{"compound": "LaY₂TaO₇", "space_group": "Cmcm", "method": "WC", "remark": "doubtful: it includes the strain energy of another functional's geometry", "energy relative to the composition-weighted average of La₃TaO₇ and Y₃TaO₇ in their Cmcm forms [meV per atom]": -32.20}